Computed values

transition-state theory on r2SCAN+rVV10 run on (101) surface of α-cristobalite SiO2 with 4.9 Q³ silanols per nm², reaction Y-O-H* + SiMe3(NMe2) → Y-O-SiMe3* + HNMe2 (next cycle's ligand exchange; following O-H* + YCp3 → O-Y(C5H5)2* + CpH and then O-Y(C5H5)2* + H2O → O-Y(C5H5)(OH)* + CpH and then O-Y(C5H5)(OH)* + H2O → O-Y(OH)2* + CpH; the grafted Y is bonded to three O and one OH of the surface), 1.63 nm² supercell (remark: this method missed its lab check on barriers; a barrierless path may exist; a surface group had already gained or lost an atom, unlike in the equation; the reference surface relaxed to a lower form; the starting fragment isn't quite the equation's) finished: log10 of the rate constant (s⁻¹) for reaction from the adsorbed state at 100 °C = -5.8, log10 of the rate constant (s⁻¹) for reaction from the adsorbed state at 200 °C = -2.1, log10 of the rate constant (s⁻¹) for reaction from the adsorbed state at 300 °C = 0.3, log10 of the rate constant (s⁻¹) for reaction from the adsorbed state at 400 °C = 1.9